{"formula": "Ba3AlSn2O9", "sg": "P-3m1", "case": "neutral oxygen vacancy (next to 2 Sn), cell size N_atoms = 30", "xc": "HSE03+SOC", "density of states within about 0.4 eV of the Fermi level [states/eV per atom]": 0.000}
{"formula": "LiCu3AgZn4", "sg": "Imm2", "xc": "r2SCAN", "density of states within about 0.4 eV of the Fermi level [states/eV per atom]": 0.256, "energy of mixing from LiAg4Zn4 and LiCu4Zn4 in the I4/mmm structure [meV/atom]": 20.08}
{"formula": "orthorhombic BVO", "case": "(010) facet, 5.9 Å thin film", "xc": "HISS", "electron affinity [eV]": 4.21}
{"formula": "MgFe4Sn6", "sg": "I-42m", "case": "(001) surface, 9.5 Å film", "xc": "HSE06", "remark": "doubtful", "spin polarisation near the Fermi level [%]": -6.26}
{"formula": "Y4SiSbTe2", "sg": "P2/m", "case": "phosphorus substitutional on tellurium (site 2 of 2), 25% P substitution", "xc": "MGGAC", "density of states within about 0.4 eV of the Fermi level [states/eV per atom]": 0.175}
{"formula": "Rb2KAs", "sg": "P6_3/mmc", "case": "neutral arsenic vacancy, 32-atom supercell, referenced to the pure elements", "xc": "LDA", "remark": "doubtful: it includes the strain energy of another functional's geometry", "formation energy [eV]": 2.14}
{"formula": "Nb6TeSe", "sg": "Pm-3", "xc": "rSCAN", "remark": "doubtful: it includes the strain energy of another functional's geometry", "formation energy [eV per atom]": -0.23}
{"formula": "Sr2Bi2O2Te3", "sg": "C2/m", "xc": "HSE06", "formation energy [eV per atom]": -1.44}
{"formula": "Fe2PtPdNi2", "sg": "P4/mmm", "case": "(110) facet, 11.1 Å thin film", "xc": "PBEsol", "work function [eV]": 4.96}
{"formula": "MnFeGa", "sg": "I4mm", "case": "neutral Mn-on-Ga antisite, 27-atom cell", "xc": "PBEsol", "remark": "doubtful", "mean outward shift of the defect site's first shell of neighbours [Å]": -0.024, "largest shift of a host atom [Å]": 0.046}
{"formula": "Ta4VMn5", "sg": "P4/mmm", "xc": "PET-OMat-S (machine-learned potential)", "remark": "without LO-TO splitting", "highest zone-center phonon frequency [cm⁻¹]": 334}
{"formula": "CaMgV4O10", "sg": "Amm2", "xc": "HSE06", "mean electron effective mass [electron masses]": 2.68}
{"formula": "K3NiO2", "sg": "P4_2/mnm", "case": "neutral potassium vacancy (12-fold site), cell size N_atoms = 24", "xc": "r2SCAN", "net spin moment of the cell [μB]": 5, "largest spin moment on one atom [μB]": 1.071}
{"formula": "MgScZn3", "sg": "P21/m", "case": "neutral Sc vacancy, 40-atom cell, from the pure elements", "xc": "r2SCAN+D3(BJ)", "remark": "doubtful: it includes the strain energy of another functional's geometry", "formation energy [eV]": 2.83}
{"formula": "Ba2Au5Ag5", "sg": "Pmmm", "case": "neutral barium vacancy (next to 12 Ag and 6 Au), cell size N_atoms = 24", "xc": "MGGAC", "density of states within about 0.4 eV of the Fermi level [states/eV per atom]": 0.323}
{"formula": "Ta5Nb2Co6", "sg": "R-3m", "case": "(10-11) facet, 8.4 Å thin film", "xc": "r2SCAN+rVV10", "calculated band gap [eV]": 0.00}